According to DFT (r2SCAN), Ta8Nb3 (space group C2/m) has an interband ε2 (0.5 eV) of 34, an interband ε2 (0.75 eV) of 11, an interband ε2 (1 eV) of 8.1, an interband ε2 (1.25 eV) of 8.7, an interband ε2 (1.5 eV) of 8.5 and an interband ε2 (2 eV) of 7.6. According to r2SCAN+rVV10, C13H8N2O5 (space group P-1) has an energy above hull of 469 meV/atom, a cohesive energy of 5.20 eV/atom and a density of 1.65 g/cm³. At the DFT (r2SCAN) level, tetragonal Fe2UP2 (space group I4/mmm, no. 139) shows a states at the Fermi level per eV per atom of its element (U 6d) of 0.24, a states at the Fermi level per eV per atom of its element (U 5f) of 1.10, a states at the Fermi level per eV per atom of its element (Fe 3d) of 0.92 and a states at the Fermi level per eV per atom of its element (P 3p) of 0.12. At the DFT (r2SCAN) level, Am2ON (space group R-3m) shows a mean Bader charge (Am) of 1.54 e, a mean Bader charge (O) of -1.38 e and a mean Bader charge (N) of -1.70 e. According to DFT (r2SCAN), orthorhombic ZnSr2Si (space group Amm2, no. 38) has a formation energy of -0.38 eV per atom. According to r2SCAN+rVV10, CH4FMgNa3O7P2 (space group P21/m) has a hole mass (along b) of 3.9 m_e. At the DFT (r2SCAN) level, tetragonal Ru2EuP2 (space group I4/mmm, no. 139) shows a reflectance (450 nm) of 44 %, a reflectance (550 nm) of 41 %, a reflectance (633 nm) of 44 % and a reflectance (650 nm) of 44 %. According to DFT (r2SCAN), tetragonal Pt3Ir (space group P4/nmm, no. 129) has a unscreened plasma energy of free electrons of 6.82 eV, a least unscreened plasma energy over polarisations of 5.88 eV, a plasmonic quality −ε1/ε2 at 633 nm of 1.1, a sunlight absorbed by an opaque piece of 19 %, a daylight through a 10 nm film of 15 % and a width of hyperbolic range of 0.00 eV. According to DFT (r2SCAN), La2Ni12P7 (space group P-6) has a resistivity times mean free path along worst axis of 56.9 ×10⁻¹⁶ Ω m². At the r2SCAN+rVV10 level, orthorhombic C5H4CuN3O (space group Pnma, no. 62) shows an elastic constant (C44) of 11.0 GPa, an elastic constant (C55) of 3.9 GPa and an elastic constant (C66) of 3.7 GPa. At the DFT (r2SCAN) level, orthorhombic NiYbGe (space group Pnma, no. 62) shows an absorption of a small sphere in water (400 to 700 nm) of 21 μm²/μm³ and an absorption of a small sphere in water (700 to 1350 nm) of 7.8 μm²/μm³. At the DFT (r2SCAN) level, tetragonal Sn4AuIr3La2 (space group P-4m2, no. 115) shows a permittivity at 633 nm (ε1) of -0.80 and a permittivity at 633 nm (ε2) of 13. At the r2SCAN shifted to the HSE06 gap level, triclinic Mo5VCu6AgO24 (space group P1, no. 1) shows a refractive index at long wavelengths of 2.13, an electronic permittivity of 4.53, a refractive index at 589 nm of 2.28, a birefringence at long wavelengths of 0.087, a birefringence at 589 nm of 0.164 and an onset of direct absorption at 1 per μm of 2.44 eV. At the DFT (r2SCAN) level, CaC2 (space group R-3m) shows a mean electron effective mass of 0.82 electron masses. At the r2SCAN+rVV10 level, monoclinic TlRbGeSe3 (space group C2/m, no. 12) shows a computed least direct gap of 1.82 eV and a computed band gap with spin-orbit coupling of 1.50 eV. At the DFT (r2SCAN) level, monoclinic Ga7Pt4Y3 (space group C2/m, no. 12) shows a unscreened plasma energy of free electrons of 3.74 eV, a least unscreened plasma energy over polarisations of 2.67 eV, a lowest plasmon of 14.69 eV, a plasmonic quality −ε1/ε2 at 633 nm of 0.35, a sunlight absorbed by an opaque piece of 36 % and a daylight through a 10 nm film of 24 %. At the DFT (r2SCAN) level, Na3MnCr3S8 (space group R-3m) shows a volume of 18.8 Å³ per atom. At the DFT (r2SCAN) level, Ba3Sr2Ca8 (space group C2/m) shows a formation energy of 0.08 eV per atom. At the r2SCAN shifted to the HSE06 gap level, triclinic Ti2ON2 (space group P1, no. 1) shows a refractive index at 589 nm (at 43° from b) of 3.26, a refractive index at 589 nm (at 30° from a) of 3.30 and a refractive index at 589 nm (at 43° from c) of 3.36. At the r2SCAN+rVV10 level, monoclinic Sn2Tl2Se3 (space group C2/m, no. 12) shows a colour CIELAB (L*) of 77, a colour CIELAB (a*) of -2, a colour CIELAB (b*) of -2 and a colour CIELAB (C*) of 3. According to DFT (r2SCAN), cubic TiRb2F6 (space group Fm-3m, no. 225) has an electron density of states mass of 36 m_e, an effective density of conduction states at 300 K of 5.4e+21 per cm³, a distance to the next conduction band of 0.00 eV, a hole mass of 12 m_e, a hole density of states mass of 28 m_e and an effective density of valence states at 300 K of 3.7e+21 per cm³. At the DFT (r2SCAN) level, trigonal Ta4Ca5O15 (space group P-3c1, no. 165) shows an energy above hull of 59 meV/atom, a cohesive energy of 6.81 eV/atom, a density of 6.39 g/cm³ and a formation energy with spin-orbit coupling of -3.271 eV/atom. According to DFT (r2SCAN), tetragonal SnPdTi2 (space group P4/mmm, no. 123) has a magnetisation of 0.38 T and a spin polarisation at Fermi level of 15 %. According to hybrid DFT (HSE06), rhombohedral ordered Ba0.8Ca0.2S (space group R-3m, no. 166) has a computed least direct gap of 3.31 eV and a computed band gap with spin-orbit coupling of 3.01 eV.